Calculated properties

With r2SCAN, we obtain for PtCoO2 (space group R-3m) (-4.5% uniaxial strain along [11-20], other dimensions held) a mean density of states in a window of roughly ±0.2 eV centred on E_F of 0.132 states/eV per atom and a longitudinal stress in uniaxial tension (+) or compression (−) of -20.66 GPa. With PBE, we obtain for HfTiC (space group R3m) (-1% biaxial strain in the (0001) plane) a mean density of states in a window of roughly ±0.2 eV centred on E_F of 0.606 states/eV per atom, a mean Fermi speed of 3.114 10⁵ m/s, a strain-induced change in total energy of 3.093 meV atom⁻¹ and an average in-plane stress (σ_xx + σ_yy)/2 (tensile > 0) of -3.345 GPa. Calculations on AuInPd (space group F4̄3m) with RPBE yield a mean density of states in a window of roughly ±0.2 eV centred on E_F of 0.452 states/eV per atom and a mean Fermi speed of 9.075 10⁵ m/s. With PBE, we obtain for fcc palladium a mean density of states in a window of roughly ±0.2 eV centred on E_F of 2.120 states/eV per atom and a mean Fermi speed of 2.940 10⁵ m/s. Calculations on AsTe (space group Fm3̄m) (+1% biaxial strain in the (111) plane, other dimensions held) with PBEsol (remark: doubtful) yield a mean density of states in a window of roughly ±0.2 eV centred on E_F of 0.550 states/eV per atom and a mean Fermi speed of 14.62 10⁵ m/s. Calculations on CoMnNiPt (space group Pmm2) (-0.5% biaxial strain in the (100) plane) with PBEsol yield a mean density of states in a window of roughly ±0.2 eV centred on E_F of 1.172 states/eV per atom, a mean Fermi speed of 2.237 10⁵ m/s, a spin polarisation of the electronic states near the Fermi level of -13.06 %, a largest atomic spin magnetic moment of 3.174 μB, a strain-induced change in total energy of 1.031 meV atom⁻¹ and an average in-plane stress (σ_xx + σ_yy)/2 (tensile > 0) of -2.061 GPa. Calculations on CuTe (space group F-43m) with r2SCAN yield a mean density of states in a window of roughly ±0.2 eV centred on E_F of 0.735 states/eV per atom and a mean Fermi speed of 6.329 10⁵ m/s. Calculations on SrCaRu2O6 (space group I-42m) with PBE yield a mean density of states in a window of roughly ±0.2 eV centred on E_F of 0.461 states/eV per atom and a spin polarisation of the electronic states near the Fermi level of -45.58 %.